Computed values

wurtzite gallium(III) nitride, Mn–H defect pair (Mn_Ga–H_i), charge 0, spin 5/2, about C3v symmetry, nucleus: Ga with 4 N at 1.93 to 1.95 Å, 3.85 Å from the atom with the most spin, mean of 3 alike by PBEsol on HSE06 geometries -> quadrupole coupling eQVzz/h of ⁶⁹Ga 10.4 MHz, net spin on the atom (in its Voronoi cell) 0.001 electrons